When Ni_i at the 90° Shockley partial in Si (Fd-3m) (Burgers vector 1/6⟨112⟩, line along ⟨110⟩, glide plane (111), core structure: glide set, with the single-period reconstruction, one defect per 15.4 Å of line) is calculated with dielectric-dependent r2SCAN hybrid on r2SCAN geometries (remark: the same calculation in r2SCAN missed its lab check; the clean core has a lower form, which was corrected for), the binding energy to the dislocation (positive if they attract, charge 0) is 0.66 eV.
When Mn_Ga at an a-type edge threading dislocation in GaN (P63mc) (Burgers vector 1/3⟨11-20⟩, line along [0001], glide plane (1-100), core structure: 8 ring, one defect per 10.4 Å of line) is calculated with r2SCAN meta-GGA (remark: this method missed its lab check in Si; the clean core has a lower form, which was corrected for), the binding energy to the dislocation (positive if they attract, Fermi level 0.5 eV above the valence band) is 1.83 eV and the binding energy to the dislocation (positive if they attract, Fermi level 2.03 eV above the valence band) is 1.36 eV.
When Cu on Al's site at the Sb core of the 30° Shockley partial in AlSb (F-43m) (Burgers vector 1/6⟨112⟩, line along ⟨110⟩, glide plane (111), core structure: glide set, with its core atoms paired along the line, one defect per 17.5 Å of line) is calculated with r2SCAN meta-GGA (remark: this method missed its lab check in Si; includes the potential of a charged line, which depends on the cell), the binding energy to the dislocation (positive if they attract, charge -2) is 0.59 eV and the binding energy to the dislocation (positive if they attract, charge -1) is 0.72 eV.
We ran r2SCAN meta-GGA on substitutional Mn on the Al site at the Al-core 30° Shockley partial in AlAs (F-43m) (Burgers vector 1/6⟨112⟩, line along ⟨110⟩, glide plane (111), core structure: glide set, with its core atoms paired along the line, one defect per 16.1 Å of line) (remark: this method missed its lab check in Si; includes the potential of a charged line, which depends on the cell) and found that its binding energy to the dislocation (positive if they attract, Fermi level 0.69 eV above the valence band) is 0.89 eV and its binding energy to the dislocation (positive if they attract, Fermi level 1.4 eV above the valence band) is 0.06 eV.
When Ir on Mo's site at the 1/2⟨111⟩ 71° mixed dislocation in Mo (Im-3m) (Burgers vector 1/2⟨111⟩, line along ⟨111⟩, glide plane (110), one defect per 8.1 Å of line) is calculated with r2SCAN on PBEsol geometries (remark: this method missed its lab check in other metals), the binding energy to the dislocation (positive if they attract) is 0.88 eV.
We ran dielectric-dependent r2SCAN hybrid on r2SCAN geometries on Sb_As at the As core of the perfect 60° dislocation in GaAs (F-43m) (Burgers vector 1/2⟨110⟩, line along ⟨110⟩, glide plane (111), core structure: glide set, with a 5/7 ring and a single period, one defect per 16.0 Å of line) (remark: the same calculation in r2SCAN missed its lab check in Si) and found that its binding energy to the dislocation (positive if they attract, charge 0) is 0.39 eV.
We ran dielectric-dependent r2SCAN hybrid on r2SCAN geometries on silicon interstitial at the C-core 90-degree Shockley partial in SiC (F-43m) (Burgers vector 1/6⟨112⟩, line along ⟨110⟩, glide plane (111), core structure: glide set, with the double-period reconstruction, one defect per 12.3 Å of line) (remark: the same calculation in r2SCAN missed its lab check in Si; an electronic state is unsure) and found that its binding energy to the dislocation (positive if they attract, Fermi level at mid-gap, charge +1 at the core and +3 in the bulk) is 5.31 eV.
When Ga-site Zn at the 90° Sb-core Shockley partial in GaSb (F-43m) (Burgers vector 1/6⟨112⟩, line along ⟨110⟩, glide plane (111), core structure: glide set, with the double-period reconstruction, one defect per 17.3 Å of line) is calculated with HSE06 on r2SCAN geometries (remark: the same calculation in r2SCAN missed its lab check in Si; includes the potential of a charged line, which depends on the cell; an electronic state is unsure), the binding energy to the dislocation (positive if they attract, charge -1) is 0.45 eV.
When Sb on P's site at the P core of the 30° Shockley partial in InP (F-43m) (Burgers vector 1/6⟨112⟩, line along ⟨110⟩, glide plane (111), core structure: glide set, with its core atoms paired along the line, one defect per 16.7 Å of line) is calculated with r2SCAN meta-GGA (remark: this method missed its lab check in Si), the binding energy to the dislocation (positive if they attract, charge 0) is 0.27 eV.
We ran HSE06 on r2SCAN geometries on interstitial Li at the Ga core of the perfect 60° dislocation in GaP (F-43m) (Burgers vector 1/2⟨110⟩, line along ⟨110⟩, glide plane (111), core structure: glide set, with a 5/7 ring and a single period, one defect per 15.4 Å of line) (remark: the same calculation in r2SCAN missed its lab check in Si; the core shifts or is rebuilt, so it depends on the defects' spacing; includes the potential of a charged line, which depends on the cell) and found that its binding energy to the dislocation (positive if they attract, Fermi level 0.28 eV above the valence band) is -0.01 eV and its binding energy to the dislocation (positive if they attract, Fermi level 1.51 eV above the valence band) is 0.86 eV.
When He_i at the 90° Shockley partial in Ge (Fd-3m) (Burgers vector 1/6⟨112⟩, line along ⟨110⟩, glide plane (111), core structure: glide set, with the single-period reconstruction, one defect per 16.1 Å of line) is calculated with HSE06 on r2SCAN geometries (remark: the same calculation in r2SCAN missed its lab check in Si; the clean core has a lower form, which was corrected for; an electronic state is unsure), the binding energy to the dislocation (positive if they attract, charge 0) is 0.32 eV.
We ran dielectric-dependent r2SCAN hybrid on r2SCAN geometries on B-site Au at the 90° As-core Shockley partial in BAs (F-43m) (Burgers vector 1/6⟨112⟩, line along ⟨110⟩, glide plane (111), core structure: glide set, with the double-period reconstruction, one defect per 13.5 Å of line) (remark: the same calculation in r2SCAN missed its lab check in Si; the core shifts or is rebuilt, so it depends on the defects' spacing; includes the potential of a charged line, which depends on the cell) and found that its binding energy to the dislocation (positive if they attract, Fermi level 46% of the way up the gap, charge -2 at the core and -1 in the bulk) is 3.56 eV.